DFT results

crystal; space group; system; functional; remark; result
beta-N4Si3; No. 176; carbon in an interstitial position, charge +1, spin 1/2, about C1 symmetry, nucleus: N with 3 Si at 1.71 to 1.73 Å, 2.77 Å from the atom with the most spin; HSE06; -; Np↑ − Np↓ in the atom's PAW sphere 0.014 electrons
fluorinated α-Al2O3(0001), with 10.2 F per nm²; -; reaction Al* + F* + HBr(g) → AlBr* + HF(g) at a top Al atom (originally bonded to 3 F and 3 O), in a rebuilt form of the surface, 1.37 nm² cell; RPBE//r2SCAN+rVV10; "not checked against measurements; the starting site has a lower form; the surface has many rebuilt forms, and lower ones may exist"; reaction energy of the ligand's uptake 0.33 eV
4H-CSi; No. 186; vacant carbon site, 4H polytype, charge +1, spin 1/2, on the quasi-cubic site of C, about Cs symmetry, nucleus: Si with 3 C at 1.85 to 1.90 Å, with the most spin; HSE06; the isotropic part lacks core polarization; "isotropic HFCC of ²⁹Si -150 MHz; ²⁹Si anisotropic HFCC A_aniso (A∥ = A_iso + 2A_aniso) -21.2 MHz"
Cu; No. 225; intrinsic stacking fault (ISF) on (111), under 2% compressive biaxial strain in the plane; PBEsol on r2SCAN geometries; not checked against measurements; planar fault energy 39.6 mJ/m²